Crystal, Space group, System, Functional, E_form [eV]
WTi2VC4, R-3m, "neutral V-on-W antisite, 32-atom cell, from the pure elements", DFT (PBEsol), -1.07